compound & symmetry & system & functional & work function Φ [eV] \\
\hline
cubic Laves phase Cr2Ta & - & (211) surface, no spin & DFT (LDA) & 4.51 \\
Zr2CoGa8 intermetallic & #123 & (113) surface, no spin & DFT-r2SCAN & 4.47 \\
Co3Ni7 intermetallic & #12 & (310) surface & DFT-r2SCAN & 4.62 \\
SrAuAl4 intermetallic & #63 & (001) surface & DFT-r2SCAN & 3.99 \\
Ta6PtAl & Pm-3 & (211) surface & DFT-r2SCAN & 4.10 \\
Be6B2S & #71 & (001) surface & DFT-r2SCAN & 4.73 \\
In2Cs2Sb2I & #139 & (103) surface & r2SCAN+rVV10 & 3.70 \\
Hf5Ge3B & #193 & (11-20) surface & DFT-r2SCAN & 4.36 \\
HfZrCu intermetallic & #129 & (116) surface & DFT-r2SCAN & 3.40 \\
MgTa3N4 (magnesium tantalum nitride) & #164 & (01-11) surface & DFT-r2SCAN & 3.88 \\
SrCo2Ga3Al6 intermetallic & #191 & (11-20) surface, no spin & DFT-r2SCAN & 4.06 \\
TaPdPt2 & I4/mmm & (001) surface & DFT-r2SCAN & 4.60 \\